* amorphous Zn41In38Sn21 oxide: r²SCAN+rVV10 (remark: a learned potential made the glass) mass density 6.495 g/cm³, Young's modulus E 107 GPa, average cation coordination 5.16, average bond distance 2.081 Å, formation energy -1.70 eV/atom
* amorphous Hf57Al23Zr13La7 oxide: r²SCAN+rVV10 (remark: a learned potential made the glass) mass density 7.530 g/cm³, Young's modulus E 138 GPa, average cation coordination 6.04, average bond distance 2.091 Å, formation energy -3.62 eV/atom
* a-SiO2-Al2O3 (molar ratio 95.3:4.7): r²SCAN+rVV10 (remark: a learned potential made the glass) mass density 2.260 g/cm³, Young's modulus E 71.5 GPa, average cation coordination 4.00, average bond distance 1.630 Å, formation energy -2.98 eV/atom
* a-La0.61Hf0.39O1.07N0.42: r²SCAN+rVV10 (remark: a learned potential made the glass) mass density 7.436 g/cm³, Young's modulus E 95.0 GPa, average cation coordination 6.09, average bond distance 2.361 Å, formation energy -3.10 eV/atom
* amorphous Ge22In17Te61: r²SCAN+rVV10 (remark: a learned potential made the glass) mass density 5.608 g/cm³, Young's modulus E 25.4 GPa, average CN 3.07, average bond distance 2.790 Å, formation energy -0.0980 eV/atom
* a-In2O3-SnO2-Ga2O3 (molar ratio 30.1:52.9:16.9): r²SCAN+rVV10 (remark: a learned potential made the glass) mass density 6.433 g/cm³, Young's modulus E 120 GPa, average cation coordination 5.54, average bond distance 2.074 Å, formation energy -1.82 eV/atom
* a-SnO2–In2O3–SiO2–ZnO (48.6 mol% SnO2, 15.6 mol% In2O3, 28.9 mol% SiO2, 6.9 mol% ZnO): r²SCAN+rVV10 (remark: a learned potential made the glass) mass density 5.524 g/cm³, Young's modulus E 102 GPa, average cation coordination 5.20, average bond distance 2.001 Å, formation energy -2.04 eV/atom
* a-SiO1.04N0.64: r²SCAN+rVV10 (remark: a learned potential made the glass) mass density 2.678 g/cm³, Young's modulus E 147 GPa, average cation coordination 3.99, average bond distance 1.679 Å, formation energy -2.11 eV/atom
* a-Al2O3–CaO (44.9 mol% Al2O3, 55.1 mol% CaO): r²SCAN+rVV10 (remark: a learned potential made the glass) mass density 2.948 g/cm³, Young's modulus E 97.1 GPa, average cation coordination 4.88, average bond distance 2.066 Å, formation energy -3.28 eV/atom
* Fe55B32W13 amorphous alloy: r²SCAN (remark: a learned potential made the glass) mass density 9.376 g/cm³, average CN 11.7, average bond distance 2.442 Å, formation energy 0.0238 eV/atom
* amorphous Ta69Zn16Ti15 oxide: r²SCAN+rVV10 (remark: a learned potential made the glass) mass density 7.050 g/cm³, Young's modulus E 103 GPa, average cation coordination 5.51, average bond distance 1.966 Å, formation energy -2.93 eV/atom
* Fe65B35 amorphous alloy: r²SCAN (remark: a learned potential made the glass) mass density 7.034 g/cm³, average CN 11.8, average bond distance 2.376 Å, formation energy -0.0443 eV/atom